Simulation summary

## In$_2$AlP$_2$Sb (space group I-4m2, No. 119), (001) plane strained biaxially by +0.75%
LDA results
energy difference ΔE with respect to the unstrained lattice: 0.798 meV/atom
average in-plane stress (tensile positive): 0.647 GPa

## Sc$_3$Ga$_2$AlN$_6$ (space group Cm, No. 8), pressure: 8 GPa
PBE results
calculated lowest direct band-gap energy E$_{dir}$: 2.089 eV